Formula  Space group  System  Method  Remark  Minimum W–Si distance at maximum stress among atoms that are neighbors in the unstrained crystal [angstrom]  Length of the longest original W–Si bond at the stress maximum [angstrom]  Minimum Si–Si distance at maximum stress among atoms that are neighbors in the unstrained crystal [angstrom]  Length of the longest original Si–Si bond at the stress maximum [angstrom]
tetragonal WSi₂  I4/mmm, tetragonal  C11b phase, hydrostatic tensile loading  r²SCAN  past the first instability in r2SCAN  2.87  3.03  2.68  3.05